Calculated properties

dissociation of adsorbed AlHCl into adsorbed AlH and Cl on Ru(0001) by rev-vdW-DF2 (remark: this method missed its lab check) => transition-state energy relative to the adsorbed reactant 0.62 eV